Computed values

- substitutional N at the O site in low-density amorphous InGaZnO₄ (ρ = 5.24 g/cm³), parent site O, CN = 3: Ga (1.82 Å), In (2.15 Å), In (2.19 Å): HSE06 (relaxed in HSE06) (remark: a learned potential made the glass; not checked against measurements, and a related check on crystals missed; the RPA puts such levels lower in energy; one site in one model) charge-state transition level (+1/−1) under the CBM 0.95 eV